Task: estimate the r2SCAN+rVV10 result for InSe3 in P1, no. 1.
Answer: vib. free energy (50 K) 23 meV atom⁻¹, vib. free energy (100 K) 15 meV atom⁻¹, vib. free energy (200 K) -12 meV atom⁻¹, vib. free energy (298 K) -51 meV atom⁻¹, vib. free energy (600 K) -213 meV atom⁻¹ and vib. free energy (1000 K) -488 meV atom⁻¹

Q: What does HSE06 with spin–orbit coupling give for free holes in Zn3BeS4 in R3m, no. 160?
A: The maximum power factor divided by relaxation time at 600 K with a Seebeck coefficient magnitude of at least 100 μV/K is 22 ×10¹⁰ W/(m K² s).

Task: estimate the r2SCAN result for orthorhombic perovskite GdGaO3 (600 K).
Answer: lattice thermal conductivity κ_L 3.6 W/m·K, isotopically pure lattice thermal conductivity 3.6 W/m·K, polycrystalline lattice thermal conductivity (100 nm grain size) 2.9 W/m·K, lattice thermal diffusivity α_L 1.0 mm²/s, C_V per unit volume 3.46 MJ/(m³ K) and heat-capacity-weighted anharmonic linewidth-to-frequency ratio in percent 5.3

Task: estimate the r2SCAN result for HfMn2 in P63/mmc.
Answer: vib. free energy (50 K) 32 meV atom⁻¹, vib. free energy (100 K) 29 meV atom⁻¹, vib. free energy (200 K) 12 meV atom⁻¹, vib. free energy (298 K) -16 meV atom⁻¹, vib. free energy (600 K) -144 meV atom⁻¹ and vib. free energy (1000 K) -373 meV atom⁻¹

Q: What does r2SCAN give for AcOBr in P4/nmm, no. 129?
A: The vib. free energy (50 K) is 34 meV atom⁻¹, the vib. free energy (100 K) is 29 meV atom⁻¹, the vib. free energy (200 K) is 8 meV atom⁻¹, the vib. free energy (298 K) is -24 meV atom⁻¹, the vib. free energy (600 K) is -162 meV atom⁻¹ and the vib. free energy (1000 K) is -404 meV atom⁻¹.

Task: estimate the HSE06 result for CdZnS2 in P-4m2.
Answer: ion-clamped dielectric constant 5.18, refractive index n 2.28, birefringence Δn 0.020, normal-incidence reflectivity from ε_∞ 0.152 and clamped-ion polarisability 12.4 Å³ per formula unit

Task: estimate the r2SCAN and r2SCAN+rVV10 result for ordered Mg0.25Cd0.75Te in Amm2, no. 38.
Answer: highest polar LO phonon frequency 267 cm^-1

Q: What does r2SCAN+rVV10 give for CsAgCl2 in Cmcm, no. 63?
A: The enthalpy of formation is -1.52 eV per atom.

Q: What does HSE06 with spin–orbit coupling give for n-type conduction in Bi2Ge3O9 in P6_3/m, no. 176?
A: The Seebeck coefficient S at T = 900 K and doping concentration 1e+18 cm⁻³ is -707 μV/K, the Seebeck coefficient S at T = 900 K and doping concentration 1e+19 cm⁻³ is -509 μV/K, the Seebeck coefficient S at T = 900 K and doping concentration 1e+20 cm⁻³ is -313 μV/K and the Seebeck coefficient S at T = 900 K and doping concentration 1e+21 cm⁻³ is -130 μV/K.

Task: estimate the r2SCAN+rVV10 result for CrNb2S6 in C2/m.
Answer: max. phonon frequency 410 cm^-1, ⟨ω_ph⟩ 235 cm^-1, Debye temperature from the mean lattice vibrational frequency 451 K, largest gap in the phonon spectrum 0 cm^-1, phonon zero-point energy E_ZP 43.7 meV atom⁻¹ and specific isochoric heat capacity c_v at T = 298 K 0.462 J/g·K

Task: estimate the r2SCAN result for Cu2HfTe2Se in C2/m, no. 12 (300 K).
Answer: cutoff frequency for 50% of the phonon heat transport in 100 nm grains 37 cm^-1 and cutoff frequency for 90% of the phonon heat transport in 100 nm grains 77 cm^-1

Task: estimate the r2SCAN+U result for CrHfTaO6 in P42nm.
Answer: max. phonon frequency 837 cm^-1, ⟨ω_ph⟩ 379 cm^-1, Debye temperature from the mean lattice vibrational frequency 727 K, largest gap in the phonon spectrum 28 cm^-1, phonon zero-point energy E_ZP 70.5 meV atom⁻¹ and specific isochoric heat capacity c_v at T = 298 K 0.329 J/g·K